First-principles data

Task: estimate the r²SCAN on HSE06 geometries result for the Li_Ga defect in wurtzite gallium mononitride (charge +1, spin 3/2, about Cs symmetry, nucleus: N with 3 Ga at 1.91 to 1.92 Å and 1 Li at 1.95 Å, 3.35 Å from the atom with the most spin) (remark: a lower, rearranged state exists; the ground state is unsure).
Answer: quadrupole coupling eQVzz/h of ¹⁴N -0.69 MHz and net spin on the atom (in its Voronoi cell) 0.189 electrons